First-principles data

baddeleyite-type HfO2, Zr_{Hf}–H_{i} center, charge 0, spin 1/2, about C1 symmetry, nucleus: Hf with 7 O at 2.05 to 2.25 Å, 3.34 Å from the atom with the most spin by HSE06 (remark: this charge is never the stable one) => net spin on the atom (in its Voronoi cell) 0.025 electrons, net s spin on the atom (in its PAW sphere) 0.001 electrons, net d spin on the atom (in its PAW sphere) 0.024 electrons
H_i defect in amorphous In-Hf oxide, cation ratio In:Hf = 5:1, mean over sites by HSE06 (relaxed in HSE06) + transition-state theory with r2SCAN prefactors (remark: a learned potential made the glass; not checked against measurements; only 7 of 18 sites gave a value; in r2SCAN it would probably ionise first at some sites; a larger cell would probably lower r2SCAN's barrier at some sites) => log10 of the lowest-barrier hop's rate per second (charge -1, from H on metal to a hydroxyl, at 100 °C) 2.7, log10 of the lowest-barrier hop's rate per second (charge -1, from H on metal to a hydroxyl, at 250 °C) 5.6, log10 of the lowest-barrier hop's rate per second (charge -1, from H on metal to a hydroxyl, at 400 °C) 7.2
EtOH adsorbed on bare anatase TiO2(001), coverage 0.78 per nm², intact by r2SCAN+rVV10 (remark: the real surface's reconstruction is left out; the surface is metastable, as it has a lower form; at best metastable, as a reacted form is lower in r2SCAN+rVV10; a bond of the surface opens) => net Bader charge on the adsorbate 0.09 e, vacuum level shift on adsorption -0.39 eV
α-quartz SiO2 (P3_221, no. 154), Zr_{Si}–O_{i} center, charge -1, spin 1/2, about C1 symmetry, nucleus: Si with 5 O at 1.66 to 1.79 Å, 1.79 Å from the atom with the most spin by r2SCAN on HSE06 geometries => net spin on the atom (in its Voronoi cell) -0.012 electrons
Ni(PF3)4(g) + 1/2 Si2H6(g) → NiSi(s) + 4 PF3(g) + 3/2 H2(g) by rev-vdW-DF2 (remark: this method missed its lab check, putting depositions too far uphill) => reaction free energy with each gas at 1 bar (200 °C) -2.41 eV, reaction free energy with each gas at 1 bar (300 °C) -2.98 eV, reaction free energy with each gas at 1 bar (400 °C) -3.55 eV
hydroxylated (0001) surface of wurtzite ZnO with 5.6 bridging OH groups per nm², I atom (in I3Sn; bonded to Sn) of the adsorbed product of the step O-H* + SnI4 → O-SnI3* + HI, coverage 0.92 per nm² by r2SCAN ΔSCF on r2SCAN+rVV10 geometries (remark: not checked against measurements; the slab has an unscreened polarization field; the product may have lower forms) => initial-state part of the I 3d5/2 shift (relative to I bonded to Sn in gaseous SnI4) -1.72 eV
Ti_Al substitutional defect at the coincidence interface between RhAl(110) and O-terminated SiO2(0001) (α-quartz), one solute atom per 1.25 nm², matched at 10:6 surface cells, rotated by 0°, SiO2 strained by 0.9% and -1.1% by RPBE (remark: the same calculation in r2SCAN missed its lab check; an idealized interface, with no sites tried inside the SiO2; the partner has distorted; the conductor would break within itself first; the fracture surfaces are metastable; the bare oxygen-rich face may have a lower form) => Rice-Wang change in the work of separation per solute atom (negative if embrittling) (solute on the RhAl fracture surface) 0.48 eV
CH2C(C)O(ads) → CH2CC(ads) + O(ads) on Al/Cu-terminated η2-CuAl(001) in the b < c < a axis setting by rev-vdW-DF2 (remark: not checked against measurements) => reaction energy (each species adsorbed separately) -0.05 eV
gallium zinc oxide (amorphous, 1 Ga per 2 Zn), O atom (neighbours Zn at 1.90 Å (which has 4 O), Ga at 1.97 Å (5 O), Zn at 2.02 Å (4 O), Zn at 2.24 Å (4 O)), defect-free, quenched sample 2, 1 eV broadening, energy scale calibrated to ZnO's measured peak by r2SCAN with a full core hole (remark: such values missed their lab check; a learned potential made the glass) => onset of the O K-edge absorption (where the cross-section reaches 0.25 Mb) 532.23 eV, centroid of the O K-edge absorption (over 528 to 548 eV) 538.43 eV, peak energy of the O K-edge absorption (1st of 4 peaks) 533.9 eV, peak energy of the O K-edge absorption (2nd of 4 peaks) 537.8 eV, peak energy of the O K-edge absorption (3rd of 4 peaks) 541.8 eV, peak energy of the O K-edge absorption (4th of 4 peaks) 545.9 eV
Ru(0001) slab with an ordered (2×2) overlayer of O adatoms in threefold hcp positions (¼ monolayer), N atom (bonded to 2 C and Mo, and to Ru of the surface; one of 2 alike) of intact adsorbed Mo(NtBu)2(NMe2)2, coverage 0.57 per nm² by RPBE ΔSCF on r2SCAN+rVV10 geometries (remark: not checked against measurements) => core-level N 1s binding-energy shift (relative to N bonded to 2 C and Mo in gaseous Mo(NtBu)2(NMe2)2, after adding the adsorbate-free surface's work function) 0.06 eV
alpha-Al2O3, Mg_{Al}–Y_{Al} center, charge 0, spin 1/2, about C1 symmetry, nucleus: Mg with 6 O at 1.90 to 2.30 Å, part of the defect, 2.3 Å from the atom with the most spin by PBEsol on HSE06 geometries (remark: the isotropic part lacks core polarization) => isotropic ²⁵Mg hyperfine coupling a 1.69 MHz, axial ²⁵Mg hyperfine coupling b (A∥ = a + 2b) -0.18 MHz
F-43m AlP containing 7.6×10²⁰ cm⁻³ of Be_Al defects (3.12% of Al sites), periodic array of neutral dopants, at the undoped r2SCAN lattice, no spin-orbit coupling by LAK on r2SCAN geometries (remark: the same calculation in HSE06 missed its lab check) => theoretical change in the band gap (undoped host with as many holes in jellium) 0.025 eV, optical effective mass (undoped host with as many holes in jellium) 0.674 m_e, unscreened plasma energy (undoped host with as many holes in jellium) 1.25 eV
gallium zinc oxide (amorphous, 1 Ga per 5 Zn), O atom (neighbours Zn at 1.95 Å (which has 4 O), Zn at 1.97 Å (4 O), Zn at 2.00 Å (4 O), Zn at 2.14 Å (4 O)), defect-free, quenched sample 5 by LAK ΔSCF on r2SCAN geometries (remark: not checked against measurements; a learned potential made the glass) => core-level O 1s binding-energy shift (relative to its element's mean in the defect-free film) -0.20 eV
zincblende BAs, Pt_{B} by HSE06 => zero phonon line (hole capture at charge -1) 1.20 eV
Ta GB diffusion, Σ5 (001) twist boundary in fcc Rh by RPBE (remark: the same calculation in r2SCAN missed its lab check) => activation energy including any defect formation (along [310]) 1.80 eV, activation energy including any defect formation (along [-130]) 1.80 eV
clean Cu(100) surface after uptake of 3.9 F atoms/nm², reaction 1/2 F2(g) → F(surface), 1.01 nm² cell by r2SCAN+rVV10 (remark: this method missed its lab check) => mean reaction energy (from zero up to this coverage) -3.30 eV, mean reaction energy (from 1.0 per nm² up to this coverage) -3.30 eV